First-principles data

We ran DD-r2SCAN on substitutional Ir on the Si site in 3C-silicon carbide (F-43m) (spin state with total moment 0 μB for defect charge +1 and 1 μB for defect charge 0) (remark: such barriers missed their lab check, and real ones can be far lower) and found that its Marcus capture barrier (electron capture at charge +1) is 0.07 eV.
When substitutional Tc on the Ti site in rutile titanium dioxide (spin state with total moment 3 μB for defect charge -2 and 4 μB for defect charge -3) is calculated with HSE06 (remark: the carrier moves to other atoms on the way, and a lower barrier may exist; depends on the cell's size; from an extrapolated curve; such barriers missed their lab check, and real ones can be far lower), the Marcus capture barrier (electron capture at charge -2) is 0.04 eV.
When substitutional Al on the Hf site in HZO (HfZrO4) (Pc) (spin state with total moment 1 μB for defect charge 0 and 0 μB for defect charge -1) is calculated with r2SCAN (remark: the same atoms are lower as another defect; from an extrapolated curve; such barriers missed their lab check, and real ones can be far lower), the Marcus capture barrier (electron capture at charge 0) is 1.94 eV.
When Hf on Si's site next to interstitial O in β-Si3N4 (P63/m) (net spin 1 μB at charge -1 and 0 μB at charge -2, in a metastable form at charge -1) is calculated with DD-r2SCAN (remark: one charge is never the lowest (negative U); such barriers missed their lab check, and real ones can be far lower), the Marcus capture barrier (hole capture at charge -2) is 0.60 eV.